{"compound": "trigonal TiCuAg2", "space_group": "P3m1", "method": "EAM (force field)", "VRH shear modulus G [GPa]": 33.41, "VRH Young's modulus [GPa]": 90.84, "elastic modulus C11 [GPa]": 154.7, "elastic modulus C12 [GPa]": 96.45, "elastic modulus C13 [GPa]": 71.17, "elastic modulus C33 [GPa]": 182.7}